Calculated properties

* Sn4AsSe3 (I4/mmm): r²SCAN+rVV10 (remark: metallic, and in good metals electrons carry most of the heat) Pugh's ductility index (B/G) 2.24, longitudinal speed of sound 3.88 km s⁻¹, speed of sound (transverse waves) 2.05 km s⁻¹, Debye-averaged speed of sound 2.30 km s⁻¹, Debye temp. 231 K, minimum lattice thermal conductivity 0.51 W/(m K)
* LiCaPO4 (P31c): r2SCAN Pugh's ductility index (B/G) 1.09, longitudinal speed of sound 5.90 km s⁻¹, speed of sound (transverse waves) 3.79 km s⁻¹, Debye-averaged speed of sound 4.16 km s⁻¹, Debye temp. 548 K, minimum lattice thermal conductivity 1.5 W/(m K)
* CrTiAsO6 (P-31c): r²SCAN+U Pugh's ductility index (B/G) 1.74, longitudinal speed of sound 8.55 km s⁻¹, speed of sound (transverse waves) 4.87 km s⁻¹, Debye-averaged speed of sound 5.42 km s⁻¹, Debye temp. 753 K, minimum lattice thermal conductivity 2.2 W/(m K)
* La3Rh7Au2 (R-3m): r2SCAN (remark: metallic, and in good metals electrons carry most of the heat) Pugh's ductility index (B/G) 3.24, longitudinal speed of sound 4.35 km s⁻¹, speed of sound (transverse waves) 2.03 km s⁻¹, Debye-averaged speed of sound 2.29 km s⁻¹, Debye temp. 257 K, minimum lattice thermal conductivity 0.67 W/(m K)